When YAg7Zn5 (Imm2, #44) is calculated with r2SCAN, the computed Eg is 0.00 eV.
We ran HSE06 on MgMn5Br12 (C2/m, #12) and found that its computed Eg is 4.11 eV.
When Rb2Na2TeS (P4mm, #99) is calculated with HSE06, the computed Eg is 2.85 eV.
We ran HSE06 on MgRuPtSn (Pmmm, #47) and found that its computed Eg is 0.00 eV.